Simulation summary

A H interstitial in cesium holmium cadmium telluride CsHoCdTe3 [Cmcm] (in the growth limit that most favours this defect) was studied in r2SCAN+rVV10 with HSE06 band edges (remark: further charges may be stable), where its ΔE_f(q = +1) with the Fermi energy at the VBM equals 1.03 eV and its ΔE_f(q = -1) with the Fermi energy at the VBM equals 2.93 eV.
Within r2SCAN with HSE06 band edges, substitutional P on the Si site in Cu2HgSiSe4 [Pmn2_1] (in the growth limit that most favours this defect) is found to have a ΔE_f(q = +1) with the Fermi energy at the VBM of 0.54 eV, a ΔE_f(q = 0) with the Fermi energy at the VBM of 1.57 eV and a ΔE_f(q = -1) with the Fermi energy at the VBM of 2.77 eV.